Calculated properties

| crystal | symmetry | case | theory | remark | calculated VBM–CBM gap [eV] |
|---|---|---|---|---|---|
| In-Bi compound InBi | - | slab cut parallel to the (010) plane, about 8 Å thick (on the ordered crystal's own axes), with Tl for the outermost In | GGA-PBEsol | - | 0.0 |
| HfTi₂VO₈ (hafnium titanium vanadium oxide) | Immm, no. 71 | (010)-oriented surface, 9.8 Å film | HSE | doubtful: the run may have ended in a false, metastable or unconverged electronic or spin state | 0.0 |
| Pd₂GeSi | P4mm, no. 99 | (110)-oriented surface, 9.6 Å film | HSE | - | 0.0 |
| MgCdS₂ (magnesium cadmium sulfide) | Cm, no. 8 | - | HSE | - | 3.0 |
| Cd2Zn3SSe4 | C2 | (100) surface, 18.2 Å film | HISS | - | 2.0 |
| Mg₂CdS₃ (magnesium cadmium sulfide) | Fdd2, no. 43 | (010)-oriented surface, 18.1 Å film | r²SCAN | - | 3.1 |
| Ca2Ir2RuAu | C2/m | - | r²SCAN | - | 0.0 |
| BeHg₃S₄ (beryllium mercury sulfide) | Amm2, no. 38 | - | HSE | - | 1.2 |